Simulation summary

CH₃CH₂I* on Rh(111) bearing 2.5 pre-adsorbed N,N′-dimethylacetamidinate (Me-amd) ligands per nm², 1.57 nm² cell, Me-amd: N,N'-dimethylacetamidinate | optB88-vdW//rev-vdW-DF2 (remark: the same calculation in rev-vdW-DF2 missed its lab check on clean surfaces; the clean surface's cell may differ in width) | change in adsorption energy from the clean surface (positive if weaker): 0.23 eV
amorphous In-Ga-Zn oxide (In:Ga:Zn = 1:4:1), O atom (bonded to 2 Ga and 1 Zn; 3.50 Å from the defect) at an O vacancy holding one H (charge -1; as H on metal; the missing O was bonded to 3 Ga and 1 Zn; nearest metals Ga at 1.5 Å, Ga at 1.8 Å, Zn at 2.2 Å, Ga at 2.4 Å and Zn at 3.4 Å) | r²SCAN (remark: such values missed their lab check; a learned potential made the glass; it may ionize in a larger cell; metals trap two of the electrons, and in HSE06 such forms are almost never as stable as charge +1) | quadrupole coupling C_Q of ¹⁷O: -4.99 MHz | field-gradient asymmetry η: 0.79